Calculated properties

1. reaction RhCp(CO)2* → RhCp(CO)* + CO* on Rh(111) precovered with 10.2 O per nm², periodic surface cell of 1.57 square nanometres: RPBE//rev-vdW-DF2 TS energy vs. gas-phase reactant 0.39 eV, ΔEa,app (covered − clean), with gas-phase reference states 1.78 eV
2. dissociation of adsorbed HCOOH into adsorbed CHOH and O on O-precovered Mo(110) (10.7 O atoms per nm²), periodic surface cell of 1.12 square nanometres: rev-vdW-DF2 (remark: this method missed its lab check on clean surfaces' barriers; the layer has a lower arrangement that the search missed; the barrier may be far too high, as the path may not begin at the reactant's lowest pose; counts from the reactant's rearranged layer; the top may be too high, as its layer is in a higher form than the reactant's; any barrier to entering the layer is left out) TS energy vs. gas-phase reactant 0.02 eV